Calculated properties

According to r2SCAN shifted to the HSE06 gap, Na3Ce2SmS6 (C2/m) has a n_∞ of 2.07, an ε_inf of 4.28, a n at 589 nm of 2.13, a Δn (long-wavelength limit) of 0.112, a birefringence at 589 nm of 0.132 and an Abbe number (ν_d) of 20.
At the r2SCAN level, monoclinic Th3B2C3 (P2/m) shows a B–C nearest-neighbor distance of 1.50 Å and a Th–C nearest-neighbor distance of 2.51 Å.
At the r2SCAN+U level, rhombohedral MnSiF6 (R-3) shows a maximum local spin magnetic moment μ_spin within a sphere of 4.30 Bohr magnetons.
At the r2SCAN+rVV10 level, tetragonal Ba2Ca2BiSbO (I4mm) shows a number of electrons in occupied 5s states per Sb atom of 1.8, a centre of gravity of the occupied Sb 5s states with respect to the top of the valence band of -8.19 eV, a number of electrons in occupied 5p states per Sb atom of 4.9, a centre of gravity of the occupied Sb 5p states with respect to the top of the valence band of -1.32 eV, a number of electrons in occupied 2p states per O atom of 5.4 and a centre of gravity of the occupied O 2p states with respect to the top of the valence band of -3.26 eV.
According to r2SCAN+rVV10, elpasolite Cs2KGdCl6 has an electric field gradient V_zz at Cs of 0.00 ×10²¹ V/m², an electric field gradient V_zz at K of 0.00 ×10²¹ V/m², an electric field gradient V_zz at Gd of 0.00 ×10²¹ V/m², an electric field gradient V_zz at Cl of 1.61 ×10²¹ V/m², an electric field gradient asymmetry η at the chlorine nucleus of 0.00 and a Cl NQCC (absolute value) of 3.18 MHz.
According to r2SCAN+U, cubic Cu6CrO8 (Fm-3m) has an energy above the ground-state hull of 118 meV/atom and a density of 5.07 g/cm³.
At the r2SCAN level, Bi2TeO6 (P21/c) shows a C44 of 31.8 GPa, a C55 of 25.1 GPa, a C66 of 20.4 GPa, a C15 of 9.3 GPa, a C25 of 4.2 GPa and a C35 of 6.1 GPa.
At the r2SCAN level, Ti2RhIr (Fm-3m) shows an ε′(633 nm) of 7.9 and an imaginary part of the dielectric function at 633 nm of 12.
According to r2SCAN, HfRh2Cu (Fm-3m) has an atomic volume of 14.8 Å3/atom.
According to r2SCAN, Ag2PbGeF8 (P2/m) has an atomic volume of 14.7 Å3/atom.
According to r2SCAN+U+rVV10 shifted to the HSE06 gap, trigonal RbTlWCl6 (P-31c) has a real part of the refractive index at 589 nm with the electric field perpendicular to c of 2.04 and a n_c(589 nm) of 2.02.
At the r2SCAN level, orthorhombic Ti3V3Ga2 (Pmm2) shows a nearest-neighbour V–V distance of 2.46 Å, a nearest-neighbour Ti–Ti distance of 2.47 Å, a Ti–V nearest-neighbor distance of 2.48 Å, a Ti–Ga nearest-neighbor distance of 2.74 Å and a V–Ga nearest-neighbor distance of 2.75 Å.
According to r2SCAN+rVV10, monoclinic K2Ce2VS6 (C2/m) has a V–S nearest-neighbor distance of 2.53 Å, a Ce–S nearest-neighbor distance of 2.73 Å and a K–S nearest-neighbor distance of 3.15 Å.
At the r2SCAN+rVV10 level, C8H18N2O4 (P-1) shows a C45 of 0.1 GPa, a C46 of -0.4 GPa and a C56 of 0.1 GPa.
According to r2SCAN, triclinic Mg4Ag3Ga5 (P-1) has a resistivity–mean free path product along the worst axis of 19.9 ×10⁻¹⁶ Ω m².
According to r2SCAN+rVV10, orthorhombic NaBaAs2 (Pnma) has a hyperbolic bandwidth of 1.24 eV and a mean interband ε″ (800–2500 nm) of 2.6.